Calculated properties

1. monoclinic TiCl3 [C2/m]: r2SCAN+U+rVV10 44 component of the elastic stiffness tensor in Voigt notation 5.1 GPa, 55 component of the elastic stiffness tensor in Voigt notation 3.3 GPa, 66 component of the elastic stiffness tensor in Voigt notation 19.1 GPa, 15 component of the elastic stiffness tensor in Voigt notation 0.4 GPa, 25 component of the elastic stiffness tensor in Voigt notation -0.9 GPa, 35 component of the elastic stiffness tensor in Voigt notation -0.1 GPa